plutonium dodecaboride (Fm-3m, #225), uniaxially strained by +3% along [001], zero transverse strain
functional: MACE-MPA-0 (machine-learned potential)
E_strained − E_unstrained: 7.264 meV atom⁻¹
uniaxial stress (tension positive): 9.594 GPa

thortveitite-type indium disilicate, uniaxially strained by +2% along [001], zero transverse strain
functional: MACE-MPA-0 (machine-learned potential)
E_strained − E_unstrained: 3.024 meV atom⁻¹
uniaxial stress (tension positive): 3.875 GPa

Ti2Sn (P6_3/mmc, #194), +3.6% [1-100]/[0001] shear strain
functional: PET-MAD-S 1.6 (machine-learned potential)
E_strained − E_unstrained: 4.037 meV atom⁻¹
shear stress: 1.950 GPa

BZO (I4/mcm, #140), +2.25% [110]/[001] shear strain
functional: r2SCAN meta-GGA
E_strained − E_unstrained: 2.084 meV atom⁻¹
shear stress: 1.991 GPa

ordered KInS1.5Te0.5 (C2, #5), biaxially strained by +2% in the (010) plane
functional: r2SCAN meta-GGA
E_strained − E_unstrained: 3.037 meV atom⁻¹
average in-plane stress (tensile positive): 0.782 GPa

Hf4AuGeC2 (P-6m2, #187), biaxially strained by -3% in the (0001) plane
functional: PET-OMat-S (machine-learned potential)
E_strained − E_unstrained: 25.12 meV atom⁻¹
average in-plane stress (tensile positive): -8.404 GPa

ordered Mg0.2Zn0.8O (Immm, #71), biaxially strained by +1% in the (001) plane
functional: MACE-MPA-0+D3(BJ) (machine-learned potential)
E_strained − E_unstrained: 1.954 meV atom⁻¹
average in-plane stress (tensile positive): 3.154 GPa

CaInF6 (Fm-3m, #225), biaxially strained by +1.5% in the (001) plane
functional: r2SCAN meta-GGA
remark: doubtful
E_strained − E_unstrained: 2.954 meV atom⁻¹